Simulation summary

At the HSE06 hybrid DFT level, Co2Al3 (I4/mmm) shows a density of states within about 0.4 eV of the Fermi level of 0.216 states/eV per atom, a spin polarisation near the Fermi level of 22.37 % and a largest spin moment on one atom of 0.988 μB.
According to HSE06 hybrid DFT, Au substituting for Pt (next to 6 Y) in Y6Pt13Ga4 (Im-3m) (1 in 26) has a substitution energy of 1.29 eV.
According to DFT (PBEsol), MgPd2As (Pnma) has a volume of 16.3 Å³/atom.
According to GAM, copper-site lead in Cu₂HgSnS₄ (copper mercury tin sulfide) (I-42m) (1 in every 8 substituted) (remark: doubtful: it includes the strain energy of another functional's geometry) has a substitution energy of 0.86 eV.